* Ti3Cr2Si3 in P63/mcm, neutral V_Si, 32-atom cell, from the pure elements: r2SCAN meta-GGA formation enthalpy 3.5 eV
* CoRh2Te4, (001)-oriented slab, about 12 Å thick (on the ordered crystal's own axes), with S for the outermost Te: DFT (PBEsol) average distance from each atom to its closest neighbor 2.394 Å, vertical distance between the top and bottom atoms 9.964 Å, nearest-neighbour separation between a substitutional atom and the host film 2.142 Å
* Ba4SrAu5 in P4/mmm: PET-MAD-S 1.6 (machine-learned potential) E_form -0.8 eV per atom
* PtIrCu2Al6 in Cm: HSE06 hybrid DFT theoretical energy gap 0.0 eV